Calculated properties

InAlN2 (Cm), uniaxial strain ε = +3.6% along [010] by DFT-r2SCAN → hole effective mass (harmonic mean over directions) 0.510 m₀, strain-induced change in total energy 11.25 meV atom⁻¹, uniaxial stress σ (positive in tension) 7.735 GPa